Calculated properties

According to LC-ωPBE-D3(BJ)/SMD//B3LYP-D4, the cleavage of the Ge–O bond by HF in water for the GeCl2(OH)-OGeH3 cluster model of GeO2 (1 M etchant, 3 more waters treated explicitly, associative channel) (remark: this method missed its lab check) has a Gibbs energy of the reactant complex relative to the separated reactants (25 °C) of 19.1 kJ/mol, a Gibbs energy of the first transition state relative to the separated reactants (Ge-F forms and 2 H transfers, 25 °C) of 34.1 kJ/mol, a Gibbs energy of the first intermediate relative to the separated reactants (adduct, 25 °C) of 23.2 kJ/mol, a Gibbs energy of the second transition state relative to the separated reactants (H transfer, 25 °C) of 22.6 kJ/mol, a Gibbs energy of the second intermediate relative to the separated reactants (adduct, 25 °C) of 21.7 kJ/mol and a Gibbs energy of the product complex relative to the separated reactants (25 °C) of 24.0 kJ/mol.